{"formula": "Na5GaGe2(100) surface", "sg": "P2_1/m, monoclinic", "case": "11.1-Å-thick slab", "xc": "LDA", "density of states within about 0.2 eV of the Fermi energy [states/eV per atom]": 0.130}
{"formula": "VCr2", "sg": "I4/mmm, tetragonal", "xc": "PBEsol+SOC", "density of states within about 0.2 eV of the Fermi energy [states/eV per atom]": 0.496}
{"formula": "YZn2Ga(10-10) surface", "sg": "P6_3/mmc, hexagonal", "case": "7.4-Å-thick slab", "xc": "r2SCAN", "density of states within about 0.2 eV of the Fermi energy [states/eV per atom]": 0.441}
{"formula": "Co7Cu(100) surface", "sg": "Imm2, orthorhombic", "case": "3.7-Å-thick slab", "xc": "r2SCAN", "density of states within about 0.2 eV of the Fermi energy [states/eV per atom]": 0.787, "largest on-site spin moment [Bohr magnetons]": 2.142}
{"formula": "SrCu2In5(001) surface", "sg": "C2/m, monoclinic", "case": "4.0-Å-thick slab", "xc": "LDA", "density of states within about 0.2 eV of the Fermi energy [states/eV per atom]": 0.872}
{"formula": "NbCoNiAl", "sg": "F-43m, cubic", "xc": "r2SCAN", "density of states within about 0.2 eV of the Fermi energy [states/eV per atom]": 0.683, "average Fermi velocity [10⁵ m/s]": 2.972, "electron spin polarization in an energy window around EF [%]": -51.24, "largest on-site spin moment [Bohr magnetons]": 1.449}
{"formula": "BaCa6", "sg": "R-3, rhombohedral", "xc": "MS-PBEl", "density of states within about 0.2 eV of the Fermi energy [states/eV per atom]": 1.391}
{"formula": "TaW4", "sg": "I4/m", "case": "(100) surface, 14.2 Å film", "xc": "r2SCAN+SOC", "density of states within about 0.2 eV of the Fermi energy [states/eV per atom]": 0.551}
{"formula": "Pd5Cu2Sb(100) surface", "sg": "I4/mmm, tetragonal", "case": "8.1-Å-thick slab", "xc": "HSE06", "density of states within about 0.2 eV of the Fermi energy [states/eV per atom]": 0.313}
{"formula": "Fe4Al3", "sg": "I4/mmm, tetragonal", "xc": "PBEsol", "density of states within about 0.2 eV of the Fermi energy [states/eV per atom]": 0.681, "electron spin polarization in an energy window around EF [%]": -20.27, "VRH shear modulus G [GPa]": 68.91, "Young's modulus E in the Hill approximation [GPa]": 176.3, "c11 [GPa]": 168.1, "c12 [GPa]": 95.86}
{"formula": "Ta3Mo4", "case": "(001) film, about 11 Å thick ({100} on the underlying cubic axes)", "xc": "LDA", "density of states within about 0.2 eV of the Fermi energy [states/eV per atom]": 1.542}
{"formula": "PtNi2", "sg": "Cmcm, orthorhombic", "xc": "optB88-vdW", "density of states within about 0.2 eV of the Fermi energy [states/eV per atom]": 1.510, "electron spin polarization in an energy window around EF [%]": -66.21, "largest on-site spin moment [Bohr magnetons]": 0.706}